Simulation summary

| Formula | Space group | System | Theory | Remark | Result |
|---|---|---|---|---|---|
| reaction Ni(CH2CHCH2)Cp(g) + 15/4 Al(CH3)3(g) → NiAl(s) + 11/4 Al(CH3)2Cp(g) + 27/4 H2(g) | - | - | CCSD(T) with measured sublimation enthalpies and rev-vdW-DF2's formation energy of the solid | - | reaction enthalpy ΔH at T = 298 K 0.94 eV |
| gaseous YCl2(OMe) | - | name: dichloro(methoxo)yttrium | binary-encounter-Bethe (BEB) theory on Hartree-Fock orbitals with an ωB97M-V threshold | not checked against measurements; Hartree-Fock's electronic state may differ from DFT's | total electron-impact ionization cross section at the peak 14.5 Å²; E(σ_max) for electron-impact ionization 75 eV |
| BN | F-43m, no. 216 | 1/6[11-2](111) slip, in the glide set, with 2×10²⁰ free holes per cm³ | LDA on r2SCAN geometries | not checked against measurements | unstable stacking fault energy γ_usf with relaxation only normal to the slip plane 3643 mJ/m²; γ-surface energy at the full slip vector, atoms relaxed only perpendicular to the slip plane 190 mJ/m² |
| H in place of O at the 180° domain wall on (010) in polar orthorhombic (Pca21) HfO2 | - | with the tetragonal pattern reversed and the polar layers in register, which is locally Pbca, charge +1, defect at (0.25, 0.75, 0.25) of the non-polar parent's cell, 3-fold O site, one defect per 53 Å² of wall, wall moving with oxygen crossing the cation plane | PBEsol on r2SCAN+rVV10 geometries | not checked against measurements | total barrier to moving the same area of domain wall with no defect present 0.806 eV |
| amorphous Al2O3 with 7.2 OH/nm² | - | (diethylamino)trimethylsilane adsorbed, 1.11 nm² cell | HSE06-D3(BJ)//r2SCAN+rVV10 | not checked against measurements; one patch of a glass that a learned potential made; the slab has a lower form | non-dissociative adsorption energy (negative if bound) -1.19 eV |
| 3C-SiC | F-43m | Bi on Si's site, charge +1, no free-carrier scattering, 1e20 defects/cm³ | r2SCAN + T-matrix and Boltzmann transport | this method missed its lab check on dopants that give free carriers; the defect's scattering is probably a little low | lattice thermal conductivity κL at room temperature for a boundary mean free path of 20 nm 30.9 W/(m·K); lattice thermal conductivity κL at room temperature for a boundary mean free path of 100 nm 68.4 W/(m·K); lattice thermal conductivity κL at room temperature for a boundary mean free path of 1000 nm 104 W/(m·K) |
| Ru | P63/mmc, no. 194 | freestanding 1.35-nm-thick (11-20)-oriented thin film, 10 atomic layers | RPBE on rescaled r2SCAN geometries | not checked against measurements | energy per atom relative to the bulk crystal at 0 K 0.397 eV per atom; excess energy normalized by the nominal surface area at 0 K 3.11 J m⁻² |
| the reaction AlH3(N(CH3)3)* → AlH3* + N(CH3)3* on Ir(111) precovered with 11.6 F per nm² | - | 1.03 nm² cell | optB88-vdW//rev-vdW-DF2 | the same calculation in rev-vdW-DF2 missed its lab check on clean surfaces' barriers; only an estimate, as no saddle converged | transition-state level on the energy profile, with the gas-phase reactant as zero -3.66 eV |
| Ni2Si | Pnma, no. 62 | Ni randomly substituted for Si, 3.1 per 100 lattice sites, or 9% of the Si sites | r2SCAN on PBEsol geometries | - | estimated relative weight of Si states in the Fermi-level PDOS 5 %; estimated relative weight of Ni states in the Fermi-level PDOS 95 % |
| gas-phase dissociation RhCp(thf) → RhCp + THF | - | thf: tetrahydrofuran | ωB97M-V//ωB97X-D3(BJ) | not checked against measurements | BDE(0 K) 0.76 eV |
| H2O/2OH defect from one additional water molecule in amorphous In-Ga-Zn-O (cation composition 3:2:1) | - | Fermi level at the conduction band minimum, against water vapour | HISS | a learned potential made the glass; not checked against measurements, and a related check on crystals missed; without dispersion | standard deviation over sites beside voids of the formation energy (charge 0, as two hydroxyls) 0.48 eV; standard deviation over sites beside voids of the formation energy (charge 0, as a whole molecule) 0.27 eV |
| low-density amorphous form of SiO2 | - | one triplet O2 molecule, at one cell's bottleneck, in a ring of 9 Si and 9 O atoms, centred 2.63 Å from the nearest atom of the undisturbed glass, closest contact O to O 2.74 Å | r2SCAN+rVV10 | the glass is a bond-switching model; the search can miss sites where the gas takes an electron or reacts | hop length 4.4 Å; maximum net host-atom displacement Δr_max for the jump 0.0 Å; single-hop migration barrier from the shallower site (coarser settings) 0.12 eV; ΔE‡ for that one hop from the deeper to the shallower site (coarser settings) 0.13 eV |